DFT results

Compound; Symmetry; System; Functional; Density of states within about 0.2 eV of the Fermi level [states/eV per atom]; Energy relative to the unstrained cell [meV/atom]; Uniaxial stress, positive in tension [GPa]
LuCoGa5; P4/mmm; uniaxial [001] strain of -3%, laterally clamped; DFT-LDA; 0.263; 9.798; -6.899